Calculations on SiH4 adspecies on the Si-terminated (011) surface of PtSi (cell axes b < a < c) with rev-vdW-DF2 (remark: this method missed its lab check on binding energies) yield a harmonic free energy of adsorption at 10 Pa and 200 °C of 0.71 eV, a harmonic free energy of adsorption at 10 Pa and 300 °C of 0.89 eV and a harmonic free energy of adsorption at 10 Pa and 400 °C of 1.07 eV. Calculations on the reaction Al(CH3)I* → AlI* + CH3* on Al-terminated θ-CuAl2(001) with optB88-vdW//rev-vdW-DF2 (remark: this method puts whole depositions too far uphill) yield a reaction energy at infinite separation of the adsorbed species of 0.29 eV. Calculations on the reaction BCl2* → BCl* + Cl* on Ru(0001) precovered with 23.6 B per nm² (1.02 nm² cell) with RPBE//rev-vdW-DF2 (remark: not checked against measurements; the surface itself rearranges; the layer has a lower arrangement that the search missed; the search may have missed a lower arrangement of the layer) yield a reaction energy at infinite separation of the adsorbed species of -0.99 eV. Calculations on V_O–Sn_Si in α-quartz silicon dioxide (P3_221) (charge -1, spin 1/2, about C1 symmetry, nucleus: Sn with 3 O at 2.02 to 2.04 Å, part of the defect and with the most spin) with DD-PBE0 on HSE06 geometries yield a N↑ − N↓ in the atom's Voronoi cell of 0.361 electrons. With optB88-vdW//rev-vdW-DF2, we obtain for Ti(CH3CH(CH3)OH)(CH3CH(CH3)O)3(NH2) adsorbed on N/Ti-terminated TiN(100) (remark: the same calculation in rev-vdW-DF2 missed its lab check) a formation energy relative to Ti(s), CH4(g), H2O(g), NH3(g) and H2(g) of -0.46 eV. Calculations on the gas-phase reaction Co(dmae)2 → Co(dmae) + dmae (dmae: 2-dimethylaminoethoxo) with PBE0-D3(BJ) (remark: not checked against measurements) yield a ΔH_diss(298 K) of the bond of 442.5 kJ mol⁻¹ and a ΔS_rxn at 298 K and 1 bar of 245 J/(mol K). With DFT (r2SCAN), we obtain for Hf0.5Zr0.5O2 + 3.12 at.% Cd (cation basis), orthorhombic Pbca, antipolar, with 1.56% of O sites empty to balance the dopant charge (cell and ions relaxed to zero stress, single Zr16Hf15CdO63 SQS cell) (remark: not checked against measurements) a smallest of the three pseudocubic lattice parameters of 5.028 Å, a second-longest pseudocubic lattice parameter of 5.101 Å and a longest pseudocubic lattice parameter of 5.254 Å. Calculations on the C54 TiSi2(001)/TiSi2(001) interface with 11.9 N atoms/nm² (bottom layer first, close-packed atomic rows parallel, lattice parameters ordered a < b < c) with LAK + Landauer transport (remark: the same calculation in r2SCAN missed its lab check on sharp joins of pure metals; an idealized interface) yield a specific resistance of 3.58 fΩ m², an average reflection probability R of 66.0 % and a Landauer G/A of 0.1843 ×10¹⁵ S/m². Calculations on the reaction MoCp(NO)* → Mo(NO)* + (Cp)* on Mo(321) with RPBE//rev-vdW-DF2 (remark: DFT didn't follow the whole path) yield an E_TS − E_IS, with the adsorbed reactant as initial state of 0.26 eV. Calculations on regular Si-Si bonding site near the interface of Si(001) with Si4O5N2 (0.1 Å into the amorphous Si4O5N2 from interface 2, total charge 0, reaction: Si-Si + HF → Si-F + H-Si) with r2SCAN + transition-state theory with a kT/h prefactor (remark: one path at one site in one model; the reactants have a lower arrangement; not checked against measurements) yield a decadic logarithm of the forward rate constant in 1/s, corrected for zero-point energy, at 125 °C of -3.1 and a decadic logarithm of the forward rate constant in 1/s, corrected for zero-point energy, at 400 °C of 3.7. Calculations on gaseous InEt2Cl (name: chlorodiethylindium) with ωB97M-V//ωB97X-D3(BJ) (remark: not checked against measurements) yield an ionization energy without geometry relaxation of 9.15 eV, an adiabatic ionization potential of 8.33 eV, an EA (adiabatic) of 0.85 eV and a vertical electron detachment energy of the anion of 1.77 eV. With B2GP-PLYP-D3(BJ)//ωB97X-D3(BJ), we obtain for the gas-phase ion-pair formation e⁻ + BH3(py) → BH2(py)⁺ + H⁻ + e⁻ (py: pyridine) (remark: not checked against measurements) a thermodynamic threshold (T = 0 K) of 8.38 eV. With RPBE on r2SCAN geometries, we obtain for vacancy-assisted Co migration in cubic nickel monoaluminide (NiAl) (Pm-3m) (Al-site species + V_Al pair, chemical-potential range cut off by elemental precipitation or spontaneous vacancies, stability against other compounds not imposed) (remark: the same calculation in r2SCAN missed its lab check; an upper bound; diffusion in real samples may be far faster) a Q with thermal equilibrium vacancies (Ni-rich limit) of 2.43 eV and a Q with thermal equilibrium vacancies (Al-rich limit) of 3.48 eV. Calculations on an O atom (bonded to 2 In and 2 Zn; 3.60 Å from the defect) at an O vacancy holding two H (charge 0; as two H on metals; the missing O was bonded to 2 Ga and 1 Zn; nearest metals Zn at 1.7 Å, Ga at 2.0 Å, Ga at 2.7 Å, Zn at 2.8 Å and Zn at 3.5 Å) in low-density amorphous InGaZnO4 (5.24 g/cm³) with HSE06 on r2SCAN geometries (remark: such values missed their lab check; a learned potential made the glass; includes a lasting rearrangement of the glass; the sign means little, as η is near 1) yield an electric quadrupole coupling constant C_Q of the O-17 nucleus of -2.53 MHz. Calculations on the reaction Si2H6(g) → Si2H5* + H* (dissociative adsorption) at the two atoms of one dimer (bare Ge and bare Ge) on clean Si(001)-2x1 (A = 2.36 nm² per surface cell) with r2SCAN+rVV10 (remark: this method missed its lab check on barriers) yield an activation energy from the adsorbed state of 0.51 eV, a ΔE‡ measured from the infinitely separated reactants of -0.10 eV, a reverse barrier of 1.82 eV and a max(E_j − E_i) over all states i and later states j of the reaction path of 0.51 eV. With HSE06 ΔSCF on r2SCAN geometries, we obtain for a Zn atom (neighbours O at 1.93, 1.94, 1.98 and 2.06 Å; nearest metal Ga at 3.06 Å; 2.32 Å from the defect) at interstitial H (charge +1; as a hydroxyl; nearest metals Zn at 2.3 Å, Ga at 2.4 Å, Zn at 2.6 Å, Zn at 2.8 Å and Ga at 3.1 Å) in non-crystalline Ga-Zn oxide of metal composition Ga:Zn = 2:1 (remark: not checked against measurements; a learned potential made the glass; without the cell's charged background, about 0.2 eV higher per unit of positive charge) a Zn 2p BE shift vs. mean Zn BE of the defect-free film of 0.32 eV. Calculations on gaseous Si(NMe2)(OMe)2 (name: (dimethylamido)dimethoxosilicon) with B2GP-PLYP-D3(BJ)//ωB97X-D3(BJ) (remark: not checked against measurements) yield an ionization energy without geometry relaxation of 7.06 eV, an adiabatic ionization potential of 5.53 eV, a vertical electron affinity of 0.31 eV, an EA (adiabatic) of 1.16 eV and a vertical electron detachment energy of the anion of 2.02 eV. Calculations on an H atom (neighbours In at 1.86 Å (which has 5 O), In at 1.94 Å (5 O); nearest O at 2.63 and 2.73 Å) at interstitial H (charge -1; as H on metal; nearest metals In at 1.9 Å, In at 1.9 Å, In at 3.1 Å, Zn at 3.1 Å and Zn at 3.2 Å) in amorphous In-Zn oxide (In:Zn = 1:2) with DFT (r2SCAN) (remark: such values missed their lab check, which had only other elements; a learned potential made the glass; usually not the lowest form at this charge) yield a C_Q(²H) of 0.070 MHz and an EFG asymmetry parameter η of 0.08. With r2SCAN + T-matrix and Boltzmann transport, we obtain for the Sc_Si defect in β-silicon nitride (charge state -1, free-carrier scattering neglected, defect concentration 1 × 10²⁰ cm⁻³, T = 300 K, RTA) (remark: this method missed its lab check on dopants that give free carriers; the defect's scattering is probably a little low; this method makes the pure crystal's conductivity far too high) a vibrational frequency below which modes carry 50% of the phonon heat flux of 2.7 THz and a phonon mean free path Λ corresponding to a normalized cumulative thermal conductivity of 50% of 390 nm. With RPBE on rescaled rev-vdW-DF2 geometries, we obtain for a single C dopant replacing a host atom 4.5 Å under the Ti(0001) surface (C displaced from the lattice site after relaxation) (remark: the same calculation in rev-vdW-DF2 missed its lab check on pure metals; magnetic, but relaxed without spin; metastable, as a structure with a displaced host atom lies over 1 eV lower) a substitution energy of C for Ti (C referenced to gas-phase CH4 minus 2 H2, Ti to solid Ti) of 2.57 eV. Calculations on O-vacancy defect near the interface of an amorphous ZrO2 film on amorphous Al2O3 (distance to interface 2 = 5.6 Å, in a-ZrO2, Zr coordination number 3) with hybrid DFT (HSE06) (remark: one site in one model) yield a net magnetic moment (spin only) in charge state 0 of 0.00 Bohr magnetons and a shortest distance between Zr atoms on opposite sides of the vacancy, charge state 0 of 3.29 Å. Calculations on gaseous In(OAc) (name: (acetato)indium) with ωB97X-D3(BJ) yield a distance from central In to ligand O of 2.325 Å and a θ(O–In–O) of 57 deg. Calculations on Co at the Σ9 (114)[1-10] symmetric tilt grain boundary in fcc Cu (substituting for Cu, 3.69 solute atoms per nm²) with DFT (PBEsol) (remark: a lower structure may exist; the solute's site lies off the boundary plane) yield a magnetic moment of the Co impurity of 1.56 Bohr magnetons. With HSE06 at r2SCAN's lattice, we obtain for Sc on Hf's site next to interstitial H in HfZrO4 (Pc) (polar orthorhombic phase, Hf and Zr in alternate (001) planes, charge 0, C1 symmetry, local vibrational mode: the 3rd highest of 3, a bend or wag of H across its bond to O) (remark: may lie within the host's longitudinal optical band) a harmonic wavenumber of 812 cm⁻¹.